Computed values

Compound & Space group & Method & Result \\
\hline
Sc2WRh9 & P4/mmm & r2SCAN & states at Fermi level with spin-orbit coupling 0.88 per eV per atom; cohesive energy with spin-orbit coupling 5.77 eV/atom \\
Ge$_{2}$STe$_{2}$ & Cmc2$_{1}$ & r2SCAN+rVV10 & states at Fermi level with spin-orbit coupling 0.41 per eV per atom \\
CaLaSb & I4/mmm & r2SCAN+rVV10 & states at Fermi level with spin-orbit coupling 0.52 per eV per atom \\
SnY$_{6}$Zn$_{5}$ & Immm & r2SCAN & states at Fermi level with spin-orbit coupling 0.79 per eV per atom \\